DFT results

compound; case; functional; remark; result
wurtzite ZnO with Na on 8.33% of the cation sites and compensating vacancies on 4.17% of the O sites; fully relaxed, single Zn44Na4O46 SQS, single domain; DFT-PBEsol; "not checked against measurements; the gap is narrow, which makes responses unsure"; "piezoelectric coefficient e33 1.12 C/m2; piezoelectric coefficient e31 -0.54 C/m2; piezoelectric coefficient e15 -0.45 C/m2; effective piezoelectric stress coefficient e31,f of a clamped film -1.10 C/m2"
HfO2 (polar orthorhombic, No. 29) doped with Y and P on 6.25% and 6.25% of the cation sites respectively; 0 GPa, Hf28Y2P2O64 quasirandom supercell, single configuration, single domain, 1-axis on the long axis, 3-axis on the polarization vector as defined from cubic fluorite; r2SCAN+rVV10; not checked against measurements; "piezoelectric coefficient e33 -1.86 C/m2; piezoelectric coefficient e31 -1.00 C/m2; piezoelectric coefficient e32 -1.93 C/m2; piezoelectric coefficient e15 -0.03 C/m2; piezoelectric coefficient e24 0.28 C/m2"
polar orthorhombic (Pca21) HfO2 with Lu on 6.25% of the cation sites and compensating vacancies on 1.56% of the O sites; (111) film at 0% biaxial strain, one quasi-random Hf30Lu2O63 cell, single domain, axis 1 the long one and 3 along the polarization as counted from fluorite; DFT-r2SCAN; not checked against measurements; "piezoelectric coefficient e33 -1.09 C/m2; piezoelectric coefficient e31 -1.55 C/m2; piezoelectric coefficient e32 -1.32 C/m2; piezoelectric coefficient e15 -0.24 C/m2; piezoelectric coefficient e24 0.61 C/m2"
polar orthorhombic (Pca21) Hf0.5Zr0.5O2 with N on 3.12% of the anion sites and compensating vacancies on 1.56% of the O sites; (111) film at +2% biaxial strain, one quasi-random Hf16Zr16O61N2 cell, single domain, axis 1 the long one and 3 along the polarization as counted from fluorite; DFT-r2SCAN; not checked against measurements; "piezoelectric coefficient e33 -1.22 C/m2; piezoelectric coefficient e31 -2.77 C/m2; piezoelectric coefficient e32 -1.84 C/m2; piezoelectric coefficient e15 -0.49 C/m2; piezoelectric coefficient e24 0.61 C/m2"
Pca2₁ Hf0.75Zr0.25O2 with 3.12% Si on the cation sites; 0 GPa, Hf23Zr8SiO64 quasirandom supercell, single configuration, single domain, 1-axis on the long axis, 3-axis on the polarization vector as defined from cubic fluorite; DFT-HSE06; not checked against measurements; "piezoelectric coefficient e33 -1.56 C/m2; piezoelectric coefficient e31 -2.35 C/m2; piezoelectric coefficient e32 -1.51 C/m2; piezoelectric coefficient e15 -0.54 C/m2; piezoelectric coefficient e24 0.69 C/m2"
polar orthorhombic (Pca21) Hf0.5Zr0.5O2 with Se on 1.56% of the anion sites; stress-free, one quasi-random Hf16Zr16O63Se cell, single domain, axis 1 the long one and 3 along the polarization as counted from fluorite; DFT-PBEsol; not checked against measurements; "piezoelectric coefficient e33 -1.33 C/m2; piezoelectric coefficient e31 -1.46 C/m2; piezoelectric coefficient e32 -1.40 C/m2; piezoelectric coefficient e15 -0.14 C/m2; piezoelectric coefficient e24 0.69 C/m2"
Hf0.5Zr0.5O2 (polar orthorhombic, No. 29) doped with La and P on 3.12% and 3.12% of the cation sites respectively; 0 GPa, Hf15Zr15LaPO64 quasirandom supercell, single configuration, single domain, 1-axis on the long axis, 3-axis on the polarization vector as defined from cubic fluorite; r2SCAN+rVV10; not checked against measurements; "piezoelectric coefficient e33 -1.35 C/m2; piezoelectric coefficient e31 -1.61 C/m2; piezoelectric coefficient e32 -1.44 C/m2; piezoelectric coefficient e15 -0.15 C/m2; piezoelectric coefficient e24 0.69 C/m2"
europium-doped HfO2 in the polar Pca2_1 phase, Eu on 18.8% of cation sites with compensating V_O on 4.69% of O sites; 0 GPa, Hf26Eu6O61 quasirandom supercell, single configuration, single domain, 1-axis on the long axis, 3-axis on the polarization vector as defined from cubic fluorite; DFT-r2SCAN; "not checked against measurements; the polar phase is strongly distorted; a more distorted form of the stress-free polar phase is lower; functionals disagree widely"; piezoelectric coefficient e33 -1.75 C/m2
polar o-ZrO2 co-doped with cation-site Sc (6.25%) and anion-site Cl (3.12%); 0 GPa, Zr30Sc2O62Cl2 quasirandom supercell, single configuration, single domain, 1-axis on the long axis, 3-axis on the polarization vector as defined from cubic fluorite; DFT-PBEsol; not checked against measurements; "piezoelectric coefficient e33 -1.74 C/m2; piezoelectric coefficient e31 -1.73 C/m2; piezoelectric coefficient e32 -1.88 C/m2; piezoelectric coefficient e15 -0.31 C/m2; piezoelectric coefficient e24 0.69 C/m2"
wurtzite GaN with 8.33% Ca and 4.17% Nb on the cation sublattice; fully relaxed, single Ga42Ca4Nb2N48 SQS, single domain; r2SCAN+rVV10; not checked against measurements; "piezoelectric coefficient e33 1.01 C/m2; piezoelectric coefficient e31 -0.44 C/m2; piezoelectric coefficient e15 -0.30 C/m2; effective piezoelectric stress coefficient e31,f of a clamped film -0.80 C/m2"
Ca-doped wurtzite ZnS with Ca on 41.7% of cation sites; fully relaxed, single Zn28Ca20S48 SQS, single domain; DFT-r2SCAN; not checked against measurements; "piezoelectric coefficient e33 1.20 C/m2; piezoelectric coefficient e31 -0.19 C/m2; piezoelectric coefficient e15 -0.10 C/m2; effective piezoelectric stress coefficient e31,f of a clamped film -0.97 C/m2"
polar orthorhombic (Pca21) ZrO2 with Mg on 6.25% of the cation sites and W on 6.25% of the cation sites; stress-free, one quasi-random Zr28Mg2W2O64 cell, single domain, axis 1 the long one and 3 along the polarization as counted from fluorite; r2SCAN+rVV10; not checked against measurements; "piezoelectric coefficient e33 -1.80 C/m2; piezoelectric coefficient e31 -2.29 C/m2; piezoelectric coefficient e32 -1.96 C/m2; piezoelectric coefficient e15 -0.33 C/m2; piezoelectric coefficient e24 0.73 C/m2"